gaseous AlF2(NH2) (name: amidodifluoroaluminium) was studied in binary-encounter-Bethe (BEB) theory on G0W0 levels//ωB97X-D3(BJ) (remark: not checked against measurements), where its 100 eV total electron ionisation (EI) cross-section equals 7.22 Å², its 200 eV total electron ionisation (EI) cross-section equals 6.24 Å², its 500 eV total electron ionisation (EI) cross-section equals 3.93 Å² and its 1000 eV total electron ionisation (EI) cross-section equals 2.45 Å².
The etch step (*Ge)(*GeH)2Ge• + CH3F(g) → (*Ge)(*GeH)2GeF + CH3(g) (the dangling bond taking F from CH3F) on H/Ge(110) at a coverage of one H on every top-layer Ge atom (1.36 nm² cell) was studied in RPBE//r2SCAN+rVV10 (remark: not checked against measurements), where its pre-reaction adsorption energy (negative = favorable) equals 0.08 eV, its ΔE (separated reactants → separated products) equals 0.17 eV, its relative energy of the adsorbed product state (separated reactants = 0) equals 0.22 eV and its desorption energy of the gas-phase product equals -0.05 eV.
the aqueous cleavage of the Si-O bond of Si(OSiH3)2(O⁻)-OSiH3 (a cluster model of SiO2 in an alkali) by water (helped by H3PO4) (3 further explicit waters, etchant at 1 mol/L, associative path) was studied in ωB97M-V/C-PCM//B3LYP-D4 (remark: this method missed its lab check), where its free energy of activation ΔG<sub>act</sub> (25 °C, max. rise from reactants or any prior minimum) equals 53.1 kJ/mol and its log₁₀(k<sub>TST</sub>/s⁻¹) per bond (25 °C, [etchant] = 1 M) equals 3.5.
A Ga atom (bonded to 4 O at 1.82 to 1.89 Å) (the higher in coupling of 2 such) in amorphous mixed oxide of indium, gallium and zinc in the atomic proportions 1:3:6 (defect-free, quenched sample 7) was studied in r2SCAN with semicore states (remark: such values missed their lab check; a learned potential made the glass), where its nuclear quadrupole coupling constant C_Q of ⁷¹Ga equals 18.5 MHz.
Within RPBE//rev-vdW-DF2, O transfer from adsorbed HCOOH to the surface, leaving adsorbed CHOH, on Rh(211) already bearing 1.7 MeCp ligands per square nanometer (1.78 nm² cell) (remark: the layer has a lower arrangement that the search missed) is found to have an energy barrier for the surface reaction from the adsorbed initial state of 1.05 eV and an activation barrier for the back reaction starting from separately adsorbed products of 1.14 eV.
Within GGA-PBEsol, the band of the bend of CH bonded to two C and Hf (mixed with the C-C stretch of CH bonded to two C and Hf; the 4th highest in wavenumber of 6 such; 2 modes per cell) at the reacting site after the step HfCp(NMe2)3 → Hf(C5H5)(NMe2)2* + NMe2* on pristine Si(100) in the p(2×2) asymmetric-dimer structure (1.2 nm² cell) (remark: not checked against measurements; the product may have lower forms) is found to have an IR intensity per cell with the field normal to the surface of 5.2 km/mol.
Within r2SCAN on HSE06 geometries, a W<sub>i</sub> center in wurtzite GaN in P6<sub>3</sub>mc, hexagonal (charge +1, spin 1/2, about Cs symmetry, nucleus: Ga with 4 N at 1.88 to 1.96 Å, 3.51 Å from the atom with the most spin) (remark: the isotropic part lacks core polarization; in a test radical the isotropic part was over 25% off the all-electron value) is found to have a ⁶⁹Ga isotropic hyperfine coupling of 65.1 MHz and a ⁶⁹Ga anisotropic hyperfine parameter b (A∥ = a + 2b) of 3.02 MHz.
The removal of one surface atom as CH(g) on diamond(111), with one H on each top C atom, after adsorbing 2.3 H per nm² (0.88 nm² cell) was studied in HSE06//r2SCAN+rVV10 (remark: not checked against measurements; a rebuilt layer, which a real surface needn't reach; an upper bound), where its E<sub>removal</sub> (easiest site found, any ligands from the surface) equals 10.38 eV.
Within r²SCAN, an O atom (bonded to 1 In, 1 Ga and 1 Zn; 3.96 Å from the defect) at interstitial H (charge +1; as a hydroxyl; nearest metals Ga at 2.4 Å, Zn at 2.5 Å, In at 2.6 Å, In at 2.8 Å and Zn at 3.4 Å) in amorphous In-Ga-Zn oxide (In:Ga:Zn = 1:4:1) (remark: not checked against measurements; a learned potential made the glass; without the cell's charged background, about 0.2 eV higher per unit of positive charge; with the core hole its sign may differ) is found to have an initial-state O 1s core-level binding energy shift relative to the O average in the defect-free film of 0.08 eV and a defect-induced initial-state shift in the O 1s binding energy of the same atom of 0.35 eV.
A surface Hf atom (bonded to 6 O; 0.9 Å below the adsorbate-free surface's top heavy atom) beside reacted Cl2 (split into Cl (on Hf) and Cl (on O)) on clean monoclinic HfO<sub>2</sub>(001) slab (coverage 0.95 per nm²) was studied in HSE06 ΔSCF on r2SCAN+rVV10 geometries (remark: its lab check passed, but had no case like this; the surface is metastable, as it has a lower form; its calibration, in a metal, may not carry over; other products may be lower; less sure for a transition metal in a compound), where its Hf 4f7/2 BE (vs. E<sub>vac</sub> of the adsorbate-free surface, one-point calibration to experiment) equals 22.00 eV.
The band of the symmetric Ru-C stretch of CH bonded to two C and Ru (one mode per cell) at the reacting site after the step O-H* + RuCp2 → O-Ru(C5H5)* + CpH on hydroxylated α-Al<sub>2</sub>O<sub>3</sub>(0001) surface with 15.3 bridging OH groups per nm² (1.4 nm² cell) was studied in r2SCAN+rVV10 (remark: such values missed their lab check in r2SCAN+rVV10; the product may have lower forms; less sure, as it couples to atoms that were held), where its harmonic vibrational frequency equals 430 cm^-1 and its harmonic band position after H → D exchange equals 410 cm^-1.
Ti on Al's site next to Zr on Al's site in wurtzite AlN in P63mc (charge -1, spin 1/2, about Cs symmetry, nucleus: Zr with 5 N at 2.09 to 2.59 Å, part of the defect and with the most spin) was studied in r2SCAN on HSE06 geometries (remark: hardly checked against measurements for such a metal; the ground state is unsure; much of the isotropic part may be the PAW potential's error; the isotropic part is numerically unsure by about 3 MHz; the orbital term is left out, and may be large; the isotropic part lacks core polarization; in a test radical the isotropic part was over 25% off the all-electron value), where its ⁹¹Zr isotropic hyperfine coupling constant equals 6.05 MHz.
Ga/c-TaN(100) (single adatom, clean distorted surface) was studied in RPBE (remark: the same calculation in r2SCAN+rVV10 missed its lab check on barriers; a soft, vacancy-free slab, unlike the real crystal), where its lowest hopping diffusion barrier equals 0.346 eV and its second-lowest directional hopping barrier for surface diffusion equals 0.415 eV.
Within r²SCAN, an O atom (bonded to 2 Ga and 1 Zn; 2.98 Å from the defect) at interstitial H (charge -1; as H on metal; nearest metals Ga at 1.6 Å, Zn at 1.8 Å, Ga at 2.9 Å, Ga at 3.2 Å and Zn at 3.2 Å) in non-crystalline Ga-Zn oxide of metal composition Ga:Zn = 2:1 (remark: not checked against measurements; a learned potential made the glass; usually not the lowest form at this charge; without the cell's charged background, about 0.2 eV higher per unit of positive charge; with the core hole its sign may differ) is found to have an initial-state O 1s core-level binding energy shift relative to the O average in the defect-free film of 0.11 eV and a defect-induced initial-state shift in the O 1s binding energy of the same atom of -0.23 eV.
Within optB88-vdW on rev-vdW-DF2 geometries, an ordered monolayer of the amine C18H39N (R-NH2 → RNH2*, R = octadecyl) on bare tetragonal SrTiO3(001), SrO-ended (4.95 molecules per nm², 3 per cell) (remark: this kind of calculation missed its lab check; such changes were mostly too negative) is found to have a Φ<sub>coated</sub> − Φ<sub>uncoated</sub> (step in E<sub>vac</sub> at zero band bending) of -0.52 eV.
an O vacancy with 2 La substituting for 2 neighboring Hf near the a-HfO<sub>2</sub>/a-SiO<sub>2</sub> interface (2.7 Å into the amorphous HfO2 from interface 1) was studied in HSE (remark: one site in one model; this method missed its lab check), where its isotropic part of the 17O hyperfine tensor at the atom with the largest spin, charge state +1 equals -80.1 MHz.
interstitial-type O defect near the boundary of non-crystalline HfO<sub>2</sub> on non-crystalline InGa<sub>3</sub>Zn<sub>2</sub>O<sub>8</sub> (1.0 Å into the amorphous InGa3Zn2O8 from interface 2, bonded to 1 Hf + 1 In + 2 O at charge +2, bonded to 2 Hf + 1 In at charge -2) was studied in TASK (remark: one site in one model; shallow levels aren't counted; the defect moves or rebonds away from this site), where its most stable defect charge state with the Fermi energy at the amorphous InGa<sub>3</sub>Zn<sub>2</sub>O<sub>8</sub> valence-band edge equals 1 e and its charge state of lowest formation energy at the conduction band minimum of amorphous InGa<sub>3</sub>Zn<sub>2</sub>O<sub>8</sub> equals -2 e.
Within DD-r2SCAN + one-dimensional multiphonon theory with HSE06 coupling, the O<sub>i</sub>-V<sub>Si</sub> associate in 4H-SiC (on the hexagonal site of Si, net spin 1 μB at charge +1 and 0 μB at charge 0) (remark: the same atoms are lower as another defect; the spin is unsure; may be a broken-symmetry spin state; the carrier changes its orbital on the way; such values missed their lab check badly, and real capture can be far faster) is found to have a direct MPE hole capture cross section at room temperature (initial charge 0) of 5e-16 cm².
An O atom (bonded to 3 Ga; 3.32 Å from the defect) at interstitial H (charge -1; as a hydroxyl; nearest metals Ga at 2.2 Å, Zn at 2.5 Å, Ga at 2.5 Å, Ga at 2.7 Å and Ga at 3.1 Å) in amorphous Ga-Zn oxide (Ga:Zn = 5:1) was studied in r²SCAN (remark: such values missed their lab check; a learned potential made the glass; metals trap two of the electrons; includes a lasting rearrangement of the glass), where its ¹⁷O NMR quadrupolar coupling parameter C_Q equals 5.66 MHz and its quadrupolar asymmetry equals 0.33.
N on O's site next to Si on Al's site in rhombohedral LaAlO3 in R-3c (charge +1, C1 symmetry) was studied in HSE06 at r2SCAN's lattice, where its mean separation of the defect's silicon atom from 5 neighbouring oxygen atoms equals 1.815 Å and its N–Si bond length at the defect equals 1.840 Å.
Within r²SCAN, an O atom (bonded to 2 In and 2 Zn; 3.43 Å from the defect) at an O vacancy (charge +2; the missing O was bonded to 1 In, 2 Ga and 1 Zn; nearest metals Zn at 2.4 Å, Ga at 2.5 Å, In at 2.8 Å, Ga at 2.9 Å and Ga at 3.5 Å) in amorphous mixed oxide of indium, gallium and zinc in the atomic proportions 3:2:1 (remark: not checked against measurements; a learned potential made the glass; without the cell's charged background, about 0.2 eV higher per unit of positive charge; with the core hole its sign may differ) is found to have an initial-state O 1s core-level binding energy shift relative to the O average in the defect-free film of -0.41 eV and a defect-induced initial-state shift in the O 1s binding energy of the same atom of 0.02 eV.
Within HSE, Ge-alloyed polar Pca2₁ Hf<sub>0.75</sub>Zr<sub>0.25</sub>O<sub>2</sub> with Ge on 3.12% of cation sites (stress-free, one quasi-random Hf23Zr8GeO64 cell) is found to have an orientationally averaged static dielectric constant, clamped cell of 22.4, an ε<sub>a</sub> at fixed strain (static, long axis) of 19.0, a constant-strain static dielectric constant, b-axis component of 24.5 and a static relative permittivity ε<sub>r</sub> along the polar c-axis at constant strain of 23.5.
Within B2GP-PLYP-D3(BJ)//ωB97X-D3(BJ), e + NbF<sub>5</sub>(THF) → NbF<sub>5</sub>⁻ + THF (dissociative attachment, gas phase) (thf: tetrahydrofuran) (remark: not checked against measurements) is found to have a reaction threshold energy from thermochemistry at 0 K of -0.61 eV.
An O atom (bonded to 3 In and 1 Zn at 2.05 to 2.20 Å) in non-crystalline In-Zn oxide of metal composition In:Zn = 2:1 (defect-free, quenched sample 8) was studied in LAK on r2SCAN geometries (remark: such values missed their lab check; a learned potential made the glass), where its ¹⁷O NMR quadrupolar coupling parameter C_Q equals -2.10 MHz.
Within r²SCAN, a single interstitial Al atom in a-GeSe<sub>2</sub> (charge +3, mean over cells' lowest sites) (remark: this method missed its lab check; a learned potential made the glass; the guest binds to a flaw of the glass in some cells) is found to have a nearest-neighbor distance of Al of 2.34 Å.
An O atom (neighbours Zn at 1.98 Å (which has 4 O), Zn at 1.99 Å (4 O), Zn at 2.02 Å (4 O), In at 2.15 Å (5 O)) in non-crystalline In-Zn oxide of metal composition In:Zn = 1:2 (defect-free, quenched sample 4) was studied in r2SCAN ΔSCF (remark: not checked against measurements; a learned potential made the glass), where its E<sub>B</sub>(O 1s) − ⟨E<sub>B</sub>(O 1s, defect-free film)⟩ equals 0.47 eV.
Vacancy-mediated gallium diffusion on the nitrogen sublattice in TiAlN<sub>2</sub> in I4<sub>1</sub>/amd, tetragonal (an ordered alloy) was studied in optB86b-vdW on r2SCAN geometries (remark: the same calculation in r2SCAN missed its lab check), where its E<sub>a</sub> for diffusion at constant c<sub>v</sub> equals 2.65 eV.
Within PBEsol on HSE06 geometries, interstitial H (charge -1; 3.1 Å into the amorphous SiO2 from the interface at the Si face (0001) of 4H-SiC; nearest its centre are H at 0.0 Å, Si at 1.5 Å and O at 2.2 Å) in a stack of nitrided SiO2 on the polar faces of 4H-SiC (remark: atoms' shifts narrowly missed their lab check; one small model of the interface) is found to have a defect-induced initial-state Si 2p CLS of a single atom at 1.5 Å from the centre of the defect of -1.21 eV, a defect-induced initial-state O 1s CLS of a single atom at 2.2 Å from the centre of the defect of -1.36 eV, a defect-induced initial-state O 1s CLS of a single atom at 2.3 Å from the centre of the defect of -1.52 eV, a defect-induced initial-state O 1s CLS of a single atom at 2.4 Å from the centre of the defect of -1.20 eV, a defect-induced initial-state Si 2p CLS of a single atom at 2.5 Å from the centre of the defect of -0.93 eV and a defect-induced initial-state O 1s CLS of a single atom at 2.6 Å from the centre of the defect of -0.66 eV.
A Zn atom (bonded to 4 O; 3.74 Å from the defect) at interstitial H (charge +1; as a hydroxyl; nearest metals Zn at 2.3 Å, Zn at 2.5 Å, Zn at 2.5 Å, Zn at 2.5 Å and In at 2.6 Å) in non-crystalline In-Zn oxide of metal composition In:Zn = 1:3 was studied in HSE06 on r2SCAN geometries (remark: such values missed their lab check; a learned potential made the glass), where its ⁶⁷Zn quadrupolar coupling constant C_Q equals 13.7 MHz.
the reaction Mo((CH3)3CN)2Cl2* → Mo(CH3C(CH2)(CH3)N)((CH3)3CN)Cl2* + H* on Mo(110) precovered with 3.4 C2H5 per nm² (1.75 nm² cell) was studied in harmonic transition-state theory on rev-vdW-DF2 (remark: this method missed its lab check on clean surfaces' barriers; may be too fast, as any rise to the separated fragments isn't counted), where its log10 of the reactive uptake coefficient at 300 °C, excluding site blocking by the layer equals 0.0.
initially bare anatase TiO2(001), after replacing 3.1 O per nm² by 2 Br each (1.28 nm² cell) was studied in r2SCAN+rVV10 (remark: a rebuilt layer, which a real surface needn't reach; from a provisional projection; the starting surface has a lower form), where its baseline mean ICOHP per surviving Ti–O back bond, prior to modification, surface Ti that goes on to bond 1 added Br equals -4.58 eV and its post-modification mean ICOHP of surviving back bonds to O at surface Ti bonded to 1 added Br equals -4.69 eV.
Y on La's site in hexagonal La2O3 in P-3m1 (charge -1, spin 1/2, about Cs symmetry, nucleus: La with 7 O at 2.30 to 2.76 Å, 6.74 Å from the atom with the most spin) was studied in r2SCAN on HSE06 geometries (remark: the defect's images may have set the spin's place), where its Voronoi spin population of the atom equals 0.007 electrons.